Crystal, Space group, System, Theory, Remark, Result
an extra Zr atom in amorphous Ru50Zr50, -, "relaxed from the largest voids, mean over sites", r2SCAN meta-GGA, not checked against measurements; a learned potential made the glass, solution energy with respect to elemental bulk Zr 0.06 eV
excess W atom in non-crystalline SiO2, -, "charge q = +2, E_F − E_VBM = E_g/2, mean of the per-cell minimum-energy sites", PBEsol on r2SCAN geometries, not checked against measurements; a learned potential made the glass; this method may prefer other sites, solution energy with respect to elemental bulk W 7.45 eV; E_sol (ref. free W atom) -1.69 eV
NbC, #225, "Cd_{C} center, chemical potentials bounded by the elemental phases or spontaneous vacancy formation, competing compounds not considered", optB86b-vdW on r2SCAN geometries, not checked against measurements, "solution energy of Cd under Nb-rich conditions, relative to bulk Cd 5.81 eV; solution energy of Cd under C-rich conditions, relative to bulk Cd 5.93 eV"
NiAl, #221, Ir_{Ni} center, r2SCAN meta-GGA, not checked against measurements, "Ir impurity formation energy, referenced to bulk Ir and bulk Ni -0.52 eV"
extra La atom in borosilicate glass with four B to 15 Si, -, "charge q = +3, E_F − E_VBM = E_g/2, mean of the per-cell minimum-energy sites", HSE06 on r2SCAN geometries, not checked against measurements; the glass is a bond-switching model, E_sol (ref. free La atom) -3.97 eV
Ti2AlN, #194, Ta_{Al} center, PBEsol on r2SCAN geometries, not checked against measurements, "Ta impurity formation energy, referenced to bulk Ta and bulk Al 1.36 eV"
Ta4N5, #87, "Rh_{N} center, lowest-energy inequivalent site, rich limits bounded by the elemental phases or spontaneous vacancy formation, competing compounds not considered", r2SCAN meta-GGA, not checked against measurements, "solution energy of Rh under Ta-rich conditions, relative to bulk Rh 1.03 eV; solution energy of Rh under N-rich conditions, relative to bulk Rh 2.60 eV"
Ta2C, P-3m1, "Au on Ta's site, rich limits set by the pure elements or spontaneous vacancies, ignoring other compounds", r2SCAN meta-GGA, not checked against measurements, "solution energy of Au under Ta-rich conditions, relative to bulk Au 3.61 eV; solution energy of Au under C-rich conditions, relative to bulk Au 2.51 eV"
RuSi, #221, "Ir_{Si} center, chemical potentials bounded by the elemental phases or spontaneous vacancy formation, competing compounds not considered", optB86b-vdW on r2SCAN geometries, not checked against measurements, "solution energy of Ir under Ru-rich conditions, relative to bulk Ir 2.24 eV; solution energy of Ir under Si-rich conditions, relative to bulk Ir 2.84 eV"
additional Y atom in organosilicate glass (SiCOH) with a 25% fraction of CH2 bridging groups, -, "charge q = +1, E_F − E_VBM = E_g/2, mean of the per-cell minimum-energy sites", DD-PBE0 on r2SCAN geometries, not checked against measurements; the glass is a bond-switching model, E_sol (ref. free Y atom) -4.72 eV
Nb4N3, #139, "Cd_{Nb} center, most stable of the symmetry-inequivalent sites", PBEsol on r2SCAN geometries, not checked against measurements, "Cd impurity formation energy, referenced to bulk Cd and bulk Nb 3.57 eV"
Ta2N, #162, Bi_{Ta} center, r2SCAN meta-GGA, not checked against measurements, "Bi impurity formation energy, referenced to bulk Bi and bulk Ta 5.67 eV"
PtAl2, Fm-3m, "interstitial Cl, most stable site, Cl takes a site of Pt and pushes that atom out, Cl next to 8 Al, host Pt displaced off the lattice sites, Cl taken from HCl with release of H2", r2SCAN+rVV10 on rescaled r2SCAN geometries, "not checked against measurements; the lowest interstitial has a host atom off its site, which may take a high barrier to reach; in the undisturbed crystal it would dissolve less, bind to vacancies much more strongly and perhaps move faster", solution energy E_sol excluding zero-point energy 1.20 eV; dissolution energy with r2SCAN zero-point correction 1.18 eV
single Mn atom inserted into an organosilicate glass network (SiCOH) with a 2:3 ratio of methyl groups to Si atoms, -, "charge q = +2, E_F − E_VBM = E_g/2, mean of the per-cell minimum-energy sites", r2SCAN meta-GGA, not checked against measurements; the glass is a bond-switching model, solution energy with respect to elemental bulk Mn 2.57 eV; E_sol (ref. free Mn atom) -0.65 eV
Mo3Si, #223, Pt_{i} center, RPBE on r2SCAN geometries, "not checked against measurements; a lower, disordered structure isn't counted", Pt defect formation energy (reference: elemental bulk Pt) 5.31 eV
MoC, #187, Ga_{i} center, RPBE on r2SCAN geometries, not checked against measurements, Ga defect formation energy (reference: elemental bulk Ga) 7.15 eV